Task: estimate the HSE06 result for ZrNb3Se8 (R-3m) (+2.4% biaxial strain in the (0001) plane, other dimensions held).
Answer: calculated band gap 0.00 eV

Task: estimate the mBEEF result for TiAgCoCu (Pmmm).
Answer: calculated band gap 0.00 eV

Task: estimate the PBEsol+D3 result for ordered Mg0.2Hg0.4Cd0.4Te (R3m).
Answer: calculated band gap 0.34 eV

Task: estimate the LDA result for CdHfF6 (P4/mmm) (-0.75% biaxial strain in the (001) plane).
Answer: calculated band gap 0.00 eV

Task: estimate the TPSS result for Sr3Ge2O7 (I4/mmm) (-1.5% uniaxial strain parallel to [110]).
Answer: calculated band gap 1.90 eV

Q: What does r²SCAN give for Zr2InN (R3m)?
A: The calculated band gap is 0.00 eV.

Task: estimate the LDA result for CaTi2In4 (I4/mmm).
Answer: calculated band gap 0.00 eV

Task: estimate the PBEsol result for Li3NpSe4 (Fmmm).
Answer: calculated band gap 0.00 eV

Q: What does HSE06 give for Cu2ZnSiS3Te (Cm) (Cm order with 50% unlike pairs)?
A: The calculated band gap is 1.89 eV.

Q: What does TASK give for PbBe3S3Se (Pmm2)?
A: The calculated band gap is 1.27 eV.

Q: What does r²SCAN+D3(BJ) give for C7H7NO3S (P-1) (at a pressure of 6 GPa)?
A: The calculated band gap is 1.58 eV.

Task: estimate the HSE06 result for tetragonal SRO327 (ε_biax = -1% in the (110) plane).
Answer: calculated band gap 0.00 eV

Q: What does HISS give for carbon diselenide (Cmce)?
A: The calculated band gap is 3.43 eV.

Experimentally, unstrained FeSi2 (β, Cmce) has a band gap of 0.85 eV (direct).
Task: estimate the PBEsol0 result for FeSi2 (Cmce) (+3% biaxial strain in the (100) plane).
Answer: calculated band gap 2.28 eV

Task: estimate the PBEsol result for Mo3Co4Ni5 (P4/mmm) (-2.25% uniaxial strain along [110], other dimensions held).
Answer: calculated band gap 0.00 eV

Q: What does HSE06 give for ScZr2Au3Al3 (Amm2) (ε_biax = +2% in the (001) plane)?
A: The calculated band gap is 0.00 eV.

Task: estimate the HSE06 result for Ta3VO8 (I-42m) (remark: doubtful).
Answer: calculated band gap 0.36 eV

Task: estimate the MS-B86bl result for Y3Pd2Hg4 (C2/m).
Answer: calculated band gap 0.00 eV

Task: estimate the HSE06 result for tetragonal barium tungsten oxide (uniaxial strain ∥ [001]: -3.6%, transverse dimensions constant).
Answer: calculated band gap 6.32 eV

Q: What does vdW-DF give for ordered ZnSn0.5Si0.5O3 (R3)?
A: The calculated band gap is 1.53 eV.

Q: What does M06 give for SiGe7 (P-4m2) (+1.5% uniaxial strain along [001])?
A: The calculated band gap is 1.17 eV.

When HgO (Pnma) at ambient pressure is measured, the band gap is 2.19 eV (photoconductivity).
Task: estimate the AM05 result for rock-salt mercury monoxide (at a pressure of 4 GPa).
Answer: calculated band gap 0.00 eV

Q: What does HSE06 give for NiSbSe4 (C2/m) (at a pressure of 1 GPa)?
A: The calculated band gap is 0.00 eV.

Task: estimate the LDA result for WAu4 (I4/m) (-1% uniaxial strain along [100]).
Answer: calculated band gap 0.00 eV

Task: estimate the HSE06 result for Ti4Ru2NiAl9 (P4mm).
Answer: calculated band gap 0.00 eV

Task: estimate the HSE06 result for MgCdCoAs2O8 (P1) (ε_biax = +0.8% in the (001) plane).
Answer: calculated band gap 3.28 eV

Task: estimate the HSE06 result for BaCa3O4 (Cmmm).
Answer: calculated band gap 4.33 eV

Measurements on ZnS (zinc blende, F-43m) find a band gap of 3.68 eV (direct, bulk).
Q: What does SCAN0 give for ZnS (P3m1)?
A: The calculated band gap is 4.37 eV.

Q: What does BEEF-vdW give for Al2NO (R-3m)?
A: The calculated band gap is 0.00 eV.

When BaPt2Sb2 (CaBe2Ge2 type, P4/nmm) is measured, the band gap is 0 eV (a metal, no gap).
Q: What does LDA give for BaPt2Sb2 (I4/mmm)?
A: The calculated band gap is 0.00 eV.

Task: estimate the HSE06 result for Ga5P3Se3 (Pmm2).
Answer: calculated band gap 1.62 eV

Task: estimate the DD-RSH-CAM result for NaGaCl3Br (Cm) (44% unlike-species pairs, Cm ordering).
Answer: calculated band gap 7.28 eV